Q: What does PBEsol give for Pt/Pd(111) (single adatom, B step, triangular microfacet) (remark: the same calculation in r2SCAN+rVV10 missed its lab check on barriers; the adatom is metastable, as it's lower once it enters or rearranges the surface; the program warned about an electronic state)?
A: The energy barrier for adatom hops across the upper terrace is 0.150 eV, the barrier to adatom hopping along the ascending step edge, on the lower terrace side is 0.712 eV, the downhill hopping barrier across the step, from the upper edge is 0.844 eV, the excess energy of the hop-down transition state over the terrace-hop transition state is 0.630 eV, the downhill exchange barrier at the step, from the upper edge is 0.218 eV and the Ehrlich–Schwöbel barrier via atomic exchange (saddle-point energy at the step minus that on the terrace) is 0.004 eV.

Task: estimate the PBE0-D3(BJ) on r2SCAN+rVV10 geometries result for one He atom in Y2Si2O7 with an amorphous structure (energetically preferred site in one glass model, centered 2.54 Å from the nearest atom of the unperturbed network, closest approach He–Y at 2.54 Å) (remark: not checked against measurements; a learned potential made the glass).
Answer: gas insertion energy E_ins (w.r.t. the free gas, negative for binding) 0.03 eV

Task: estimate the PBEsol on HSE06 geometries result for the N_O–Y_Ti complex in anatase titanium dioxide (charge +1, spin 1/2, about Cs symmetry, nucleus: Y with 5 O at 2.12 to 2.26 Å and 1 N at 2.42 Å, part of the defect, 2.42 Å from the atom with the most spin).
Answer: integrated spin magnetization in the atom's Voronoi volume 0.008 electrons

Task: estimate the r2SCAN+rVV10//rev-vdW-DF2 result for the reaction HCOOH* → HCO* + OH* on Ru(10-15) precovered with 1.8 (Cp) per nm² (1.69 nm² cell) (remark: not checked against measurements).
Answer: reaction energy with each species adsorbed separately -1.32 eV

Task: estimate the PBEsol + a Boltzmann size-effect model result for monoclinic cobalt monogermanide (monocrystalline, zero surface specularity, mean over crystallographic orientations) (remark: not checked against measurements; its bulk resistivity comes from a calculation that missed its lab check).
Answer: ρ_film (5 nm, 295 K) 53.8 μΩ·cm, ρ_film (10 nm, 295 K) 42.9 μΩ·cm, ρ_film (20 nm, 295 K) 37.1 μΩ·cm and ρ_film (50 nm, 295 K) 33.7 μΩ·cm

Task: estimate the rev-vdW-DF2 result for the band of the antisymmetric C-H stretch of CH3 bonded to N (mixed with the antisymmetric C-H stretch of CH3 bonded to C; the higher in wavenumber of 2 such; 2 modes per cell) at the reacting site before the step (O)2Hf(NEtMe)2* + H2O → (O)2Hf(NEtMe)(OH)* + HNEtMe (earlier: Hf(NEtMe)4 binds at O-H and loses NEtMe as HNEtMe, then the grafted group loses NEtMe as HNEtMe to another O-H) on amorphous SiO2 with 4.1 OH per nm² (1.5 nm² cell) (remark: one small patch, and a learned potential made the glass).
Answer: average length of the bonds undergoing the stretching vibration 1.101 angstrom

Q: What does r2SCAN give for W substitution for Si at the (114)[1-10] symmetric tilt GB in C11b-type MoSi2 (Si substitutional site, 1.6 Å off the boundary plane, 1 solute/0.81 nm²) (remark: not checked against measurements)?
A: The energy change on moving the solute from a substitutional site in bulk MoSi2 to the segregation site is -1.31 eV.

Q: What does harmonic transition-state theory on rev-vdW-DF2 give for the reaction ScBr* + H* → Sc* + HBr* on Sc/Si-terminated ScSi(010) (axes c < a < b) (remark: this method missed its lab check on barriers; the path's real top is probably higher; only an estimate, as no saddle converged)?
A: The log10 of the reverse rate constant in s⁻¹ at 300 °C, per site at unit coverages is 13.1.

Q: What does HSE06 on r2SCAN geometries give for Ge (Fd-3m) with V on 1.56% of the Ge sites (6.8×10²⁰ cm⁻³) (periodic array of neutral dopants, at the undoped r2SCAN lattice, no spin-orbit coupling, conduction band edge taken at L) (remark: not checked against measurements)?
A: The valence band maximum relative to the Fermi level in the undoped crystal with the same hole density and a uniform neutralising background is 0.326 eV.

Q: What does harmonic transition-state theory on optB88-vdW//rev-vdW-DF2 give for the reaction Ti(CH3)Cp2* → Ti(CH3)(Cp)* + (Cp)* on Si/Ti-terminated C54-TiSi2(131) (axes a < b < c) (remark: the same calculation in rev-vdW-DF2 missed its lab check on barriers; an adsorbate's ring lies on the surface, and has nearly left its metal)?
A: The log10 k_fwd (s⁻¹) at 200 °C is 11.3, the log10 k_fwd (s⁻¹) at 300 °C is 11.6 and the log10 k_fwd (s⁻¹) at 400 °C is 11.8.

Task: estimate the HSE06 result for In on Hf's site next to interstitial Cu in monoclinic HfO2 (P21/c) (charge +1, spin 1/2, about C1 symmetry, nucleus: Cu with 4 O at 1.90 to 1.93 Å, 1 In at 2.51 Å and 1 Hf at 2.58 Å, part of the defect and with the most spin).
Answer: integrated spin magnetization in the atom's Voronoi volume 0.650 electrons, net p-electron spin within the atom's projector augmented-wave sphere -0.006 electrons and atomic d spin population ρd (PAW sphere) 0.670 electrons

Task: estimate the RPBE//rev-vdW-DF2 result for the reaction SiCl4* → SiCl3* + Cl* on Si-terminated Mo3Si(110) precovered with 8.9 C per nm² (1.35 nm² cell) (remark: the surface itself rearranges; may include a further rebuilding of the surface; a lower path may have been missed).
Answer: transition-state level on the energy profile, with the gas-phase reactant as zero 1.12 eV